Computed values

Compound & System & Functional & Remark & Result \\
\hline
amorphous Al2O3 between W(110) electrodes with 6.2 more O per nm² & model's only Al atom bonded to six O in the amorphous Al2O3 in a stack & PBEsol on r2SCAN geometries & atoms' shifts narrowly missed their lab check; one small model of the interface; the stack has a lower, rebuilt form; the shift's zero is unsure by a few tenths of an eV; the frozen core made Al's shifts 12% off in test molecules & initial-state Al 2p binding-energy shift (relative to the mean line 3 to 5.5 Å from the metal in the amorphous Al2O3) 0.37 eV \\
amorphous Al2O3 on amorphous SiO2 & model's only Al atom bonded to six O in the amorphous Al2O3 in a stack & PBEsol on HSE06 geometries & atoms' shifts narrowly missed their lab check; one small model of the interface; the frozen core made Al's shifts 12% off in test molecules & initial-state Al 2p core-level shift relative to the mean line inside amorphous Al₂O₃ 0.44 eV \\